compound  space group  case  functional  remark  result  experiment
NiNb2O6  P42/mnm  -  HSE06  -  net magnetic moment 0.22 μB/atom  -
SnSe  P63/mmc  -  r2SCAN  without LO-TO splitting  highest zone-center phonon frequency 151 cm-1  -
Al-Pd-Au compound AlPd₆Au  #123  -  SevenNet-0 (machine-learned potential)  -  volume 15.6 Å³/atom  -
Ta-W-Ru-Co compound TaWRu₂Co₂  #44  -  WC  -  net magnetic moment 0.11 μB/atom  -
zircon-type BNbO₄  -  -  PBEsol  -  lowest optical phonon at the zone centre (negative if imaginary) 140.7 cm⁻¹; mean electronic relative permittivity 5.926; long-wavelength refractive index (mean over directions) 2.434; birefringence (extraordinary less ordinary index) -0.027  -
ordered Sc₀.₈₇₅Al₀.₁₂₅N  #12  -  PET-OMat-S (machine-learned potential)  -  lowest optical phonon at the zone centre (negative if imaginary) 140.9 cm⁻¹  -
Hf₃SSe₅  #146  (0001) in-plane biaxial strain of +1%  r2SCAN+D3(BJ)  -  energy relative to the unstrained cell 2.189 meV/atom; mean in-plane stress, positive in tension 1.477 GPa  -
tungsten zirconium sulfide (WZrS₄)  #82  -  PBE  -  volume 26.9 Å³/atom  -
gadolinium ruthenium germanide (Gd₂Ru₃Ge₅)  #72  -  PBE+U  -  formation energy -0.61 eV/atom  -
Cs₂PdI₂F₄  #12  under uniaxial strain of +0.5% in the [010] direction  PBE  doubtful: the cell may not be fully relaxed  mean transverse strain -0.148 %  -
InAl₂AsP₂  #8  -  PBE  -  bulk modulus 70 GPa  -
scandium tantalum cadmium arsenide (ScTaCdAs)  #59  -  PET-OMAD-S (machine-learned potential)  without LO-TO splitting  highest zone-center phonon frequency 282 cm-1  -
indium gallium oxide (InGaO₃)  #194  (0001) in-plane biaxial strain of -0.8%  r2SCAN  -  hole mass (harmonic mean over directions) 1.633 m_e; energy relative to the unstrained cell 1.554 meV/atom; mean in-plane stress, positive in tension -2.743 GPa  -
In4Sb3As  P-43m  -  PBEsol  -  formation energy -0.09 eV/atom  -
Fe2Co2PdPtMnNi  R3m  -  PBE  -  volume 13.0 Å³/atom  -
hafnium vanadium sulfide (Hf₃VS₈)  #164  (0001) in-plane biaxial strain of +2%  LDA  -  net magnetic moment 0.08 μB/atom  -
wurtzite Si₀.₅Ge₀.₅  -  -  LDA  -  formation energy 0.03 eV/atom  -
lead tin niobium oxide (PbSnNb₂O₆)  #123  (100) in-plane biaxial strain of +0.8%  PBE  -  density of states within about 0.2 eV of the Fermi level 0.414 states/eV per atom  -
tungsten titanium telluride (WTiTe₄)  -  freestanding sheet  PBEsol  -  calculated band gap 0.00 eV  -
Cs₂Al₂SO₃  #166  -  PW91  -  calculated band gap 3.51 eV  -
Ta-W-Co compound TaWCo₆  #123  -  PBEsol  -  density of states within about 0.2 eV of the Fermi level 0.947 states/eV per atom  -
FeV₂P₂O₁₀  #14  -  PBE+U  -  volume 11.9 Å³/atom  -
ordered InSe₀.₅S₀.₅  -  freestanding sheet, uniaxial strain of +2% in the sheet plane, transverse to the shortest primitive vector  PBEsol  -  energy relative to the unstrained cell 2.148 meV/atom; uniaxial stress, positive in tension 1.035 N/m  -
LuAgOS  I-4m2  -  PBE  -  volume 17.7 Å³/atom  -
HgCd₂SeTe₂  #119  -  PBEsol+D3(BJ)  -  lowest optical phonon at the zone centre (negative if imaginary) 21.41 cm⁻¹  -
ordered W₀.₇₅Mo₀.₂₅S₂  #44  -  PBE+D3(BJ)  doubtful  mean electron effective mass 0.55 m_e  -
Ta-Os-Fe-Ir compound Ta₄OsFe₂Ir  #166  under uniaxial strain of -1.2% in the [0001] direction  PBEsol  -  volume 15.0 Å³/atom  -
thorium nickel phosphide (ThNi₂P₂)  #129  (100) in-plane biaxial strain of +1.5%  PBEsol  -  density of states within about 0.2 eV of the Fermi level 0.450 states/eV per atom; energy relative to the unstrained cell 5.164 meV/atom; mean in-plane stress, positive in tension 3.684 GPa  -
zinc-blende GaAs  F-43m  -  bond-order (force field)  -  bulk modulus 75 GPa  bulk modulus = 76.9 GPa (extrapolated to 0 K)
hafnium zirconium tin sulfide (Hf₂Zr₂SnS₁₀)  #164  +1.5% biaxial (0001) strain at constant perpendicular cell length  PBE+D3(BJ)  -  mean electron effective mass 0.62 m_e  -
Ni-Mo-Al compound NiMoAl₁₀  #149  (0001) in-plane biaxial strain of -1%  AM05  -  calculated band gap 0.00 eV  -
Ac-Zn-Pb compound Ac₂ZnPb  #225  -  LDA  -  volume 30.7 Å³/atom  -